Calculated properties

| compound | case | functional | remark | binding energy relative to separate adsorbed clusters of 3 and 3 atoms (positive if bound) [eV] |
|---|---|---|---|---|
| clean α-MoO$_{3}$(010) surface with an adsorbed W_6 cluster | lowest form found, unreacted with the surface | r2SCAN+rVV10 | this method missed its lab check; may include a change of the surface itself; an atom lies within the surface; rests on an intact structure that is metastable against reacting with the surface | -1.14 |